Computed values

collision theory for hard spheres 5 Å across run on insertion reaction In(CH3)3 + SiH2 → In(SiH2CH3)(CH3)2 in the gas phase (remark: not checked against measurements; no saddle was found, and the real rate may be far lower; may be far slower at low pressure) finished: base-10 logarithm of an upper limit to the limiting high-pressure rate constant k_∞ in cm³ molecule⁻¹ s⁻¹ at 100 °C = -9.4, base-10 logarithm of an upper limit to the limiting high-pressure rate constant k_∞ in cm³ molecule⁻¹ s⁻¹ at 200 °C = -9.3, base-10 logarithm of an upper limit to the limiting high-pressure rate constant k_∞ in cm³ molecule⁻¹ s⁻¹ at 300 °C = -9.3, base-10 logarithm of an upper limit to the limiting high-pressure rate constant k_∞ in cm³ molecule⁻¹ s⁻¹ at 400 °C = -9.2
collision-limit rate theory on ωB97M-V//ωB97X-D3(BJ) run on protonolysis reaction ScCl3 + CH3CH(CH3)OH → Sc(CH3CH(CH3)O)Cl2 + HCl in the gas phase (remark: this method missed its lab check on rates; no saddle was found, and the real rate may be far lower; the pair may be trapped as a complex) finished: base-10 logarithm of an upper limit to the limiting high-pressure rate constant k_∞ in cm³ molecule⁻¹ s⁻¹ at 100 °C = -11.3, base-10 logarithm of an upper limit to the limiting high-pressure rate constant k_∞ in cm³ molecule⁻¹ s⁻¹ at 200 °C = -11.1, base-10 logarithm of an upper limit to the limiting high-pressure rate constant k_∞ in cm³ molecule⁻¹ s⁻¹ at 300 °C = -11.0, base-10 logarithm of an upper limit to the limiting high-pressure rate constant k_∞ in cm³ molecule⁻¹ s⁻¹ at 400 °C = -10.9
collision-limit rate theory on PBE0-D3(BJ)//ωB97X-D3(BJ) run on vapor-phase ligand metathesis of ZrCl4 with AlH(CH3)2 giving ZrHCl3 and Al(CH3)2Cl (remark: not checked against measurements; no saddle was found, and the real rate may be far lower) finished: base-10 logarithm of an upper limit to the limiting high-pressure rate constant k_∞ in cm³ molecule⁻¹ s⁻¹ at 100 °C = -12.8, base-10 logarithm of an upper limit to the limiting high-pressure rate constant k_∞ in cm³ molecule⁻¹ s⁻¹ at 200 °C = -11.9, base-10 logarithm of an upper limit to the limiting high-pressure rate constant k_∞ in cm³ molecule⁻¹ s⁻¹ at 300 °C = -11.3, base-10 logarithm of an upper limit to the limiting high-pressure rate constant k_∞ in cm³ molecule⁻¹ s⁻¹ at 400 °C = -10.8
collision-limit rate theory on CCSD(T)//ωB97X-D3(BJ) run on gas-phase reaction ScBr3 + HI → ScBr2I + HBr (remark: the same calculation in ωB97M-V missed its lab check on rates; no saddle was found, and the real rate may be far lower) finished: base-10 logarithm of an upper limit to the limiting high-pressure rate constant k_∞ in cm³ molecule⁻¹ s⁻¹ at 100 °C = -10.8, base-10 logarithm of an upper limit to the limiting high-pressure rate constant k_∞ in cm³ molecule⁻¹ s⁻¹ at 200 °C = -10.4, base-10 logarithm of an upper limit to the limiting high-pressure rate constant k_∞ in cm³ molecule⁻¹ s⁻¹ at 300 °C = -10.2, base-10 logarithm of an upper limit to the limiting high-pressure rate constant k_∞ in cm³ molecule⁻¹ s⁻¹ at 400 °C = -10.1
collision-limit rate theory on ωB97M-V//ωB97X-D3(BJ) run on gas-phase ligand exchange CoCp(CO)2 + AlH3 → CoH(CO)2 + AlH2Cp (remark: not checked against measurements; no saddle was found, and the real rate may be far lower; one step's saddle wasn't found in DFT; needs a change of spin, so may be far slower) finished: upper limit on log10 of the high-pressure limiting rate coefficient in cm³ molecule⁻¹ s⁻¹ for the triplet channel at 100 °C = -21.8, upper limit on log10 of the high-pressure limiting rate coefficient in cm³ molecule⁻¹ s⁻¹ for the triplet channel at 200 °C = -18.4, upper limit on log10 of the high-pressure limiting rate coefficient in cm³ molecule⁻¹ s⁻¹ for the triplet channel at 300 °C = -16.1, upper limit on log10 of the high-pressure limiting rate coefficient in cm³ molecule⁻¹ s⁻¹ for the triplet channel at 400 °C = -14.5
collision-limit rate theory on PBE0-D3(BJ)//ωB97X-D3(BJ) run on vapor-phase ligand metathesis of Ga(CH3)3 with AlH(CH3)2 giving GaH(CH3)2 and Al(CH3)3 (remark: not checked against measurements; no saddle was found, and the real rate may be far lower) finished: base-10 logarithm of an upper limit to the limiting high-pressure rate constant k_∞ in cm³ molecule⁻¹ s⁻¹ at 100 °C = -9.5, base-10 logarithm of an upper limit to the limiting high-pressure rate constant k_∞ in cm³ molecule⁻¹ s⁻¹ at 200 °C = -9.4, base-10 logarithm of an upper limit to the limiting high-pressure rate constant k_∞ in cm³ molecule⁻¹ s⁻¹ at 300 °C = -9.4, base-10 logarithm of an upper limit to the limiting high-pressure rate constant k_∞ in cm³ molecule⁻¹ s⁻¹ at 400 °C = -9.4
collision-limit rate theory on PW6B95-D3(BJ)//ωB97X-D3(BJ) run on the gas-phase ligand exchange TaF5 + AlCl3 → TaClF4 + AlCl2F (remark: not checked against measurements; no saddle was found, and the real rate may be far lower; the pair may be trapped as a complex) finished: base-10 logarithm of an upper limit to the limiting high-pressure rate constant k_∞ in cm³ molecule⁻¹ s⁻¹ at 100 °C = -9.8, base-10 logarithm of an upper limit to the limiting high-pressure rate constant k_∞ in cm³ molecule⁻¹ s⁻¹ at 200 °C = -9.7, base-10 logarithm of an upper limit to the limiting high-pressure rate constant k_∞ in cm³ molecule⁻¹ s⁻¹ at 300 °C = -9.7, base-10 logarithm of an upper limit to the limiting high-pressure rate constant k_∞ in cm³ molecule⁻¹ s⁻¹ at 400 °C = -9.6
collision theory for hard spheres 5 Å across run on gas-phase oxidative addition Ru(PhEt) + HCl → RuH(PhEt)Cl, PhEt: ethylbenzene (remark: not checked against measurements; no saddle was found, and the real rate may be far lower; needs a change of spin, so may be far slower; may be far slower at low pressure) finished: log10 of the upper-bound rate coefficient in cm³/(molecule·s) at the high-pressure limit (HPL) for the singlet route at 100 °C = -9.4, log10 of the upper-bound rate coefficient in cm³/(molecule·s) at the high-pressure limit (HPL) for the singlet route at 200 °C = -9.4, log10 of the upper-bound rate coefficient in cm³/(molecule·s) at the high-pressure limit (HPL) for the singlet route at 300 °C = -9.3, log10 of the upper-bound rate coefficient in cm³/(molecule·s) at the high-pressure limit (HPL) for the singlet route at 400 °C = -9.3
collision-limit rate theory on r2SCAN-D4//ωB97X-D3(BJ) run on vapor-phase ligand metathesis of YCl3 with Al(CH3)3 giving Y(CH3)Cl2 and Al(CH3)2Cl (remark: not checked against measurements; no saddle was found, and the real rate may be far lower; the pair may be trapped as a complex) finished: base-10 logarithm of an upper limit to the limiting high-pressure rate constant k_∞ in cm³ molecule⁻¹ s⁻¹ at 100 °C = -17.0, base-10 logarithm of an upper limit to the limiting high-pressure rate constant k_∞ in cm³ molecule⁻¹ s⁻¹ at 200 °C = -15.0, base-10 logarithm of an upper limit to the limiting high-pressure rate constant k_∞ in cm³ molecule⁻¹ s⁻¹ at 300 °C = -13.7, base-10 logarithm of an upper limit to the limiting high-pressure rate constant k_∞ in cm³ molecule⁻¹ s⁻¹ at 400 °C = -12.8
collision-limit rate theory on CCSD(T)//ωB97X-D3(BJ) run on vapor-phase ligand metathesis of TaCl5 with BH3 giving TaHCl4 and BH2Cl (remark: not checked against measurements; no saddle was found, and the real rate may be far lower) finished: base-10 logarithm of an upper limit to the limiting high-pressure rate constant k_∞ in cm³ molecule⁻¹ s⁻¹ at 100 °C = -11.1, base-10 logarithm of an upper limit to the limiting high-pressure rate constant k_∞ in cm³ molecule⁻¹ s⁻¹ at 200 °C = -10.4, base-10 logarithm of an upper limit to the limiting high-pressure rate constant k_∞ in cm³ molecule⁻¹ s⁻¹ at 300 °C = -10.0, base-10 logarithm of an upper limit to the limiting high-pressure rate constant k_∞ in cm³ molecule⁻¹ s⁻¹ at 400 °C = -9.7
collision-limit rate theory on PBE0-D3(BJ)//ωB97X-D3(BJ) run on vapor-phase ligand metathesis of Al(CH3)2Cl with Zn(C2H5)2 giving Al(C2H5)(CH3)2 and Zn(C2H5)Cl (remark: not checked against measurements; no saddle was found, and the real rate may be far lower) finished: base-10 logarithm of an upper limit to the limiting high-pressure rate constant k_∞ in cm³ molecule⁻¹ s⁻¹ at 100 °C = -11.0, base-10 logarithm of an upper limit to the limiting high-pressure rate constant k_∞ in cm³ molecule⁻¹ s⁻¹ at 200 °C = -10.7, base-10 logarithm of an upper limit to the limiting high-pressure rate constant k_∞ in cm³ molecule⁻¹ s⁻¹ at 300 °C = -10.4, base-10 logarithm of an upper limit to the limiting high-pressure rate constant k_∞ in cm³ molecule⁻¹ s⁻¹ at 400 °C = -10.3
collision-limit rate theory on ωB97M-V//ωB97X-D3(BJ) run on gas-phase reaction GaF3 + N2H4 → Ga(NH2NH)F2 + HF (remark: this method missed its lab check on rates; no saddle was found, and the real rate may be far lower; the pair may be trapped as a complex) finished: base-10 logarithm of an upper limit to the limiting high-pressure rate constant k_∞ in cm³ molecule⁻¹ s⁻¹ at 100 °C = -13.8, base-10 logarithm of an upper limit to the limiting high-pressure rate constant k_∞ in cm³ molecule⁻¹ s⁻¹ at 200 °C = -12.8, base-10 logarithm of an upper limit to the limiting high-pressure rate constant k_∞ in cm³ molecule⁻¹ s⁻¹ at 300 °C = -12.2, base-10 logarithm of an upper limit to the limiting high-pressure rate constant k_∞ in cm³ molecule⁻¹ s⁻¹ at 400 °C = -11.7